Computed values

When Pb5C4Ge in Imm2 is calculated with TPSS, the formation energy per atom is 1.25 eV atom⁻¹.

When GaO$_{6}$TaTi in P4$_{2}$nm is calculated with PBE, the formation energy per atom is -2.61 eV atom⁻¹.

We ran r²SCAN on AlN$_{2}$Sc in C2/m (remark: doubtful: it includes the strain energy of another functional's geometry) and found that its formation energy per atom is -1.71 eV atom⁻¹.

We ran PBEsol on Ba$_{2}$O$_{6}$SnTi in Pmm2 (remark: doubtful: it includes the strain energy of another functional's geometry) and found that its formation energy per atom is -2.70 eV atom⁻¹.

We ran SevenNet-0 (machine-learned potential) on Cu$_{2}$O$_{5}$Zn$_{3}$ in R3m and found that its formation energy per atom is -1.04 eV atom⁻¹.

When GeVCSn in Pmm2 is calculated with LAK (remark: doubtful: it includes the strain energy of another functional's geometry), the formation energy per atom is 0.59 eV atom⁻¹.

When BaSrGe2O6 in P4/mmm is calculated with r²SCAN, the formation energy per atom is -2.37 eV atom⁻¹.

We ran PBE on lutetium orthotantalate (LuTaO$_{4}$) in Cmmm and found that its formation energy per atom is -3.22 eV atom⁻¹.